At the DFT-PBEsol level, random substitution of cobalt by rhodium in CoSi₂ in Fm3̄m, cubic (defect-to-lattice-site ratio 2.9:100, corresponding to 9% of the cobalt positions) shows a root mean square deviation (RMSD) of atomic positions from the lattice sites of 0.06 angstrom and a largest principal strain against the perfect crystal at equal volume, in any cell, uncertain by up to 2 points of 0.4 %. According to r2SCAN+rVV10, Pca21 HfO₂ with S replacing 6.25% of the anions (Hf₃₂O₆₀S₄ simulation cell under stress-free conditions, homogeneous 180° switching through the Pbcm structure with oxygen crossing the metal-atom planes) (remark: this method missed its lab check; real films switch at far lower fields) has an intrinsic coercive field from the maximum slope of the switching path, forward of 12.2 MV/cm and an intrinsic coercive field from the maximum slope of the switching path, backward of 12.2 MV/cm. According to rev-vdW-DF2, the reaction RhCp(CO)2* → RhCp(CO)* + CO* on Rh(111) precovered with 7.6 CO per nm² (surface cell area 1.57 nm²) (remark: this method missed its lab check on clean surfaces' barriers) has an activation energy (Ea) relative to the adsorbed reactant state of 0.04 eV, an Ea,app (from the gas-phase reactant) of -2.77 eV and a ΔΔE_TS (covered − clean, each vs. gas phase) of 0.36 eV. At the DFT-r2SCAN level, a complex of substitutional germanium and interstitial carbon (Ge_C–Cᵢ) in C in Fd3̄m, cubic (charge -2, Cs symmetry, further mode above the host's phonon bands: the highest of 3 calculated, largest on a C with 3 C and 1 Ge as neighbours) (remark: the defect has a further local mode, which wasn't calculated) shows a harmonic vibrational wavenumber of 2017 1/cm. At the r2SCAN+rVV10 level, the band of the Ga-O stretch of O bonded to Ga and Mo (one mode per cell) at the reacting site after the step MoO2Cl2 → MoO2Cl* + Cl* on Ga₂O₃(010) (β phase, clean surface) (cell area 1.4 nm²) (remark: other bonds also changed, which the equation doesn't show; the product may have lower forms) shows an average length of the stretching bonds of 1.891 angstrom and a bond-projected interatomic force constant in Cartesian coordinates of 8.1 eV/Å². At the LAK on r2SCAN+rVV10 geometries level, 2H-WSe₂ (P63/mmc) with a substitutional N_Se density of 3.2×10²⁰ cm⁻³ (1% of the Se sublattice) (bulk layered material, ordered neutral dopants, lattice constants fixed at pristine r2SCAN+rVV10 values, SOC neglected) (remark: not checked against measurements; its carriers are neither clearly free nor bound; the valence band edge is ill-defined) shows a calculated minority-spin in-gap impurity band centroid above the valence band edge of 0.15 eV, a calculated minority-spin in-gap impurity band minimum (energy above the VBM) of 0.12 eV, a calculated top of the spin-down (minority) in-gap impurity band, referenced to the valence band top of 0.22 eV, an in-gap impurity band (IB) occupancy for minority spin of 6 %, an in-gap IB weight on N (minority spin, ↓) of 11 % and a proportion of the impurity-induced minority-spin gap states on the nitrogen atom's nearest neighbours of 14 %. According to DFT (LDA), wurtzite GaN with Be on 4.17% of the cation sites and Ge on 4.17% of the cation sites (stress-free, one quasi-random Ga44Be2Ge2N48 cell, single domain) (remark: the same calculation in r2SCAN+rVV10 missed its lab check) has a piezo coefficient d33 of 2.6 pm/V, a piezo coefficient d31 of -1.4 pm/V, a piezo coefficient d15 of -3.1 pm/V and a d33,f of a substrate-clamped film along the c axis of 1.89 pm/V. According to DFT-r2SCAN, fluorine in an interstitial position (Fᵢ) in NbB₂ in P6/mmm, hexagonal (most favorable position, F 1-fold coordinated by B) (remark: the real crystal is probably full of vacancies, unlike this ideal one) has a closest F-B contact of 1.55 angstrom and a distance between the F atom and the closest B site of the perfect lattice of 1.19 angstrom. At the LAK on r2SCAN geometries level, an H atom (neighbours Zn at 1.52 Å (which has 3 O), Zn at 2.11 Å (4 O); nearest O at 2.14 and 2.54 Å) at an O vacancy with one H 2.8 Å away (charge 0; as H on metal; the missing O was bonded to 1 Ga and 3 Zn; the metals nearest to the vacant site are Zn at 1.9 Å, In at 2.2 Å, Zn at 2.6 Å, Zn at 2.7 Å and Zn at 3.1 Å) in a-InGaZnO₄ (cooling rate 3 K/ps) (remark: a learned potential made the glass; it may ionize in a larger cell; this form is never the stable one in HSE06) shows an integrated s spin density within the atom's PAW sphere of 0.010 electrons. At the PBEsol + Landauer transport level, Ta at the Σ = 9 (114)[11̄0] symmetric tilt grain boundary in fcc Ir (substitutional solute on the Ir site, 3.19 atoms nm⁻²) (remark: the same calculation in r2SCAN missed its lab check on pure metals' clean boundaries; a lower structure may exist; may not be converged) shows an impurity-induced excess boundary resistance (resistance × area) of 0.162 fΩ m², a RA product of 0.705 fΩ m², a R̄ of 59.3 % and a Landauer–Büttiker conductance per unit area of 0.8409 ×10¹⁵ S/m². At the r2SCAN molecular dynamics level, the recoil ejection of RuCl from the surface of initially bare Ru(0001), then modified (added Cl: 1.3 per nm²) (kick along the outward normal to the group fragment of 1 Ru and 1 Cl as a whole with ligands that it shared with its neighbours, which has 9 Ru-Ru and 2 Cl-Ru bonds to the surface and whose Ru lies 1.95 Å below the highest atom, 0.76 nm² cell at 0 K, one trajectory after a recoil of 8.844 eV) shows a ΔPE at 15.64 fs of 1.22 eV, a ΔPE at 32.31 fs of 2.56 eV, a ΔPE at 50.37 fs of 3.76 eV, a ΔPE at 71.49 fs of 5.16 eV, a ΔPE at 94.24 fs of 6.07 eV and a ΔPE at 124.44 fs of 7.08 eV. At the r2SCAN+rVV10 level, initially bare Ag(111), after adsorbing 13.9 Br per nm² (0.86 nm² cell) (remark: a rebuilt layer, which a real surface needn't reach; from a provisional projection) shows a mean ICOHP of the intact Ag–Ag back bonds before modification, for surface Ag bonded to 1 Br of the added atoms of -0.60 eV and a mean ICOHP of the intact Ag–Ag back bonds after modification, for surface Ag bonded to 1 added Br of -0.62 eV.